crystal, symmetry, case, functional, remark, result
CsCl-type MnNi, -, "uniaxial ε_[111] = +4.5%, ε⊥ = 0", MACE-MPA-0 (machine-learned potential), without LO-TO splitting, top optical phonon 220 cm⁻¹
orthorhombic CaAuLi intermetallic, Imm2, -, r2SCAN, without LO-TO splitting, top optical phonon 367 cm⁻¹
HfNi2Si2, I4/mmm, -, r2SCAN, -, energy of formation -0.8 eV per atom
tetragonal CaCuPtSi2 (calcium copper platinum silicide), I-4m2, (001) in-plane biaxial strain of +2.4%, HSEsol, -, lowest optical phonon at the zone centre (negative if imaginary) 73.01 cm⁻¹
orthorhombic Cs2Pd2CoS4 (cesium palladium cobalt sulfide), Fmmm, -, N12, -, largest spin moment on one atom 0.895 μB
monoclinic ditin trioxide (Sn2O3), C2/m, (001) in-plane biaxial strain of -2%, HSE06+D3(BJ), -, volume 15 Å³ per atom
TiTaNb2, F-43m, -, BEEF-vdW, without LO-TO splitting, top optical phonon 207 cm⁻¹
monoclinic ordered Mg0.4Cd0.6S, Cm, -, PBEsol, -, volume 24 Å³ per atom
tetragonal Sr2LiPO, P4/mmm, -, SG4, -, lowest optical phonon at the zone centre (negative if imaginary) 68.15 cm⁻¹
tetragonal InGa2 intermetallic, I4/mmm, -, r2SCAN, -, volume 21 Å³ per atom
cubic ordered Ca3In0.5Ga0.5O, Fm-3m, pressurized to 4 GPa, r2SCAN, -, lattice constant a 9.429 Å; density 3.621 g/cm³; mean distance to the nearest neighbour 2.552 Å; shortest distance from Ca to its first shell of neighbours 2.357 Å; longest distance from Ca to its first shell of neighbours 2.357 Å; change in volume -6.159 %
monoclinic SnSi2Ge2O9, C2, -, AM05, -, mean electronic relative permittivity 3.644; long-wavelength refractive index (mean over directions) 1.909
tetragonal Pt3P2 (platinum phosphide), P-4m2, -, r2SCAN, -, "resistivity times mean free path, ρλ (along c) 12.33 10⁻¹⁶ Ω m²"
rhombohedral ordered Mg0.5Hg0.5O, R-3m, uniaxial strain ε = +1% along [1-100], HSE06, -, "calculated smallest direct gap 3.685 eV; energy relative to the unstrained cell 0.432 meV/atom; uniaxial stress, positive in tension 1.274 GPa"
monoclinic ordered In0.75Al0.25N, Pm, -, HSE06, -, calculated band gap 1.4 eV
orthorhombic MnFe2Si3 (manganese iron silicide), Cmmm, -, PBEsol, without LO-TO splitting, top optical phonon 464 cm⁻¹